Computed values

* Li<sub>2</sub>HgCd (Fm-3m): anisotropic Eliashberg theory in r²SCAN superconducting temperature by anisotropic Eliashberg theory in r2SCAN 1.2 K
* Re2Zn (P63/mmc): DFT (PBEsol) phonon-limited resistivity at 300 K along the best direction 15.26 μΩ cm, ratio of the highest to the lowest resistivity by direction 1.14, resistivity at 300 K of a square wire 8 nm wide 26.7 μΩ cm
* LiYCu2Ga2 (Cmmm): DFT (r2SCAN) density 6.33 g/cm³, energy above competing phases 51 meV/atom, cohesive energy 3.58 eV/atom, states at Fermi level 0.39 per eV per atom
* CsRh2As2 (I4/mmm): r²SCAN, from the Fermi surface mean plasma frequency 3.29 eV
* Y<sub>2</sub>CF<sub>2</sub> (P-3m1): r²SCAN+rVV10 volume 15 Å³/atom
* Li<sub>2</sub>TeI<sub>6</sub> (R-3): r²SCAN+rVV10 volume 35 Å³/atom
* Al<sub>2</sub>Zr<sub>3</sub>Te<sub>8</sub>Cl<sub>2</sub> (P-3m1): DFT (r2SCAN) energy of formation -1.1 eV/atom
* SrCd<sub>4</sub>O<sub>5</sub> (I4/m): DFT (r2SCAN) lattice thermal conductivity in its best direction at 300 K by the Boltzmann equation in r2SCAN 4.93 W/(m K), free path beyond which half of the heat is carried at 300 K by the Boltzmann equation in r2SCAN 62.5 nm, mean lattice thermal conductivity with one isotope of each element at 300 K by the Boltzmann equation in r2SCAN 4.71 W/(m K), share of the heat-carrying phonons' scattering that is by four-phonon collisions at 300 K by the Boltzmann equation in r2SCAN 12 %
* KTlCl (Cmcm): r²SCAN+rVV10 density 4.95 g/cm³, cohesive energy 2.96 eV/atom, states at Fermi level 0.215 per eV per atom
* Cs<sub>9</sub>Mo<sub>6</sub>Re<sub>5</sub>O<sub>40</sub> (P1): DFT (r2SCAN) electronic permittivity 2.72, lowest optical vibration at Γ 19 cm⁻¹, highest vibration at Γ, with the longitudinal shift 1004 cm⁻¹
* Sr<sub>2</sub>WO<sub>5</sub> (C2/c), no spin: DFT (r2SCAN) energy of formation -3.0 eV/atom
* KCu8Se8 (I4/mmm): r²SCAN+rVV10, for the best-conducting or the mean polarisation energy of the lowest plasmon for the best-conducting or the mean polarisation 2.08 eV
* MgPt (P4/mmm), wavelength: 633, thickness: 10: DFT (r2SCAN) least plasma energy over polarisations 6.80 eV, reflectance at 633 nm 64 %, plasmonic quality −ε1/ε2 at 633 nm 0.55, lightness L* 83, redness a* 1, yellowness b* 1
* NaInTi<sub>2</sub>O<sub>6</sub> (Pmn2<sub>1</sub>): DFT (r2SCAN) net moment 0.0 μB/atom
* Pt<sub>7</sub>Ag (Fm-3m): isotropic Eliashberg theory in PBEsol superconducting temperature by isotropic Eliashberg theory 0.2 K
* LaNiNH (P4<sub>2</sub>/mmc): DFT (r2SCAN) largest atomic moment 0.43 μB, magnetisation 0.00 T, size of the spin polarisation at Fermi level 0.0 %, lead of parallel spins over the best other order -11 meV per magnetic atom